crystalline HfN on amorphous Al2O3 | r2SCAN with HSE06 band edges (remark: a learned potential made the glass; doubtful) | hole injection barrier: 2.835 eV
β-In₀.₅Al₁.₅O₃/β-Ga₂O₃ grown on β-Ga₂O₃(010) | a dielectric-dependent hybrid+SOC (remark: this method failed a lab check: barrier for holes) | valence band offset ΔEv (positive if lower in β-Ga₂O₃): -0.225 eV
In (101)/Zr-terminated orthorhombic perovskite-type SrZrO₃ (101) stack | r2SCAN+rVV10 | metal–substrate distance: 2.43 Å
Cr₃Ge on an InP (110) substrate | DFT (r2SCAN) | interface energy E_int: 1.59 J/m^2
P6₃/mmc Ti (0001) on top of Cmcm Gd₃NbO₇ (100) | r2SCAN+rVV10 with HSE06 band edges (remark: this method failed a lab check: a barrier's change between two metals on one substrate; 4f levels left out) | electron injection barrier: 0.28 eV | hole injection barrier: 3.98 eV
F4̄3m GaP (110) on Fd3̄m La₂Hf₂O₇ (110) | r2SCAN+rVV10 | work of interfacial separation: 0.90 J/m^2 | minimum interfacial distance: 1.91 Å | interface dipole potential: 1.67 eV
C2/m BaBiO₃ (111) on P4̄m2 InGaSb₂ (112) [zincblende (110)] | r2SCAN+rVV10 | work of interfacial separation: 1.47 J/m^2 | minimum interfacial distance: 1.83 Å | interface dipole potential: -0.53 eV
amorphous Zr0.8Sc0.2O1.9 on Ge | DFT (r2SCAN) (remark: a learned potential made the glass; this method failed its lab check) | density of the dielectric: 4.965 g/cm^3 | insulator ε∞: 4.429